DFT results

Calculations on the reaction Ni(iPr-dad)2* → Ni(CH3CH(CH3)NCHCHNC(CH3)CH3)(iPr-dad)* + H* on Al/Ni-terminated NiAl(110) precovered with 4.9 C2H5 per nm² (1.64 nm² cell, iPr-dad: 1,4-diisopropyl-1,4-diazabutadiene) with RPBE//rev-vdW-DF2 (remark: the barrier may be too high, as the path starts above the reactants' lowest state) yield an apparent activation energy relative to the gas-phase reactant of 3.37 eV and a ΔΔE_TS (covered − clean, each vs. gas phase) of 1.94 eV.
With r2SCAN ΔSCF on HSE06 geometries, we obtain for a Si atom (bonded to 2 H at 1.48 to 1.49 Å, 1 O at 1.64 Å and 1 Ge at 2.38 Å; bonded to the added H; 0.2 Å into the amorphous SiO2 from the Si0.75Ge0.25/SiO2 interface at the channel's lower face) at interstitial H (charge 0; spin moment 1 μB; 1.4 Å into the amorphous SiO2 from the Si0.75Ge0.25/SiO2 interface at the channel's lower face) in a stack of Si0.75Ge0.25(001) channel strained to Si with HfO2/SiO2 as gate dielectric (remark: atoms' shifts narrowly missed their lab check; one small model of the interface; the alloy is an ordered stand-in; the mean of any spin-split line; the frozen core made Si's shifts 12% too large in test molecules; includes this model's interface dipole) a Si 2p core-level shift (CLS) from the mean binding energy inside the Si0.75Ge0.25 in the absence of the defect of 1.29 eV.